Calculated properties

SevenNet-l3i5+D3(BJ) (machine-learned potential) gives ordered Hg₀.₄Mg₀.₂Zn₀.₄S₀.₄Te₀.₆ (space group Pm, no. 6) a highest zone-centre vibration of the computed cell of 304.4 cm⁻¹ and an energy of mixing from Hg2Zn3S2Te3 and Hg2Mg3S2Te3 in the Cm structure of -8.724 meV/atom. PBEsol gives the (100) LaIrNiAs₂ surface (space group P4/nmm, no. 129) (8.7 Å thick layer) a density of states within about 0.2 eV of the Fermi level of 0.647 states/eV per atom.